compound & case & functional & remark & result \\
\hline
a 6-atom Mn cluster on bare Si(100), with buckled dimers (p(2×2)) & lowest form found, unreacted with the surface & rev-vdW-DF2 & the same calculation in r2SCAN+rVV10 missed its lab check; an atom lies within the surface; the flat form isn't level & E$_b$ = (E$_{slab}$ + n E$_{atom}$ − E$_{cluster}$/slab)/n 3.21 eV; energy cost of dividing into two surface-bound clusters with 3 and 3 atoms 1.40 eV \\
supported Nb_2 cluster on bare InP(110) & lowest-energy configuration found, surface reaction allowed & rev-vdW-DF2 & the same calculation in r2SCAN+rVV10 missed its lab check; an atom lies within the surface; the lowest form lies wholly beneath the top layer; it reacts with the surface, and a lower structure may well be missing; the program warned about an electronic state & E$_b$ = (E$_{slab}$ + n E$_{atom}$ − E$_{cluster}$/slab)/n 6.66 eV \\
a 6-atom Ni cluster on monolayer 1T-PtSe2 & lowest form found, unreacted with the surface & rev-vdW-DF2 & the same calculation in r2SCAN+rVV10 missed its lab check; a larger cell may hold a lower, longer shape; rests on an intact structure that is metastable against reacting with the surface; the program warned about an electronic state & E$_b$ = (E$_{slab}$ + n E$_{atom}$ − E$_{cluster}$/slab)/n 3.36 eV \\
a 5-atom Nb cluster on a free monolayer of MoS2, with one top S in 16 missing & lowest form found, unreacted with the surface & rev-vdW-DF2 & the same calculation in r2SCAN+rVV10 missed its lab check; rests on an intact structure that is metastable against reacting with the surface; the program warned about an electronic state & E$_b$ = (E$_{slab}$ + n E$_{atom}$ − E$_{cluster}$/slab)/n 5.50 eV \\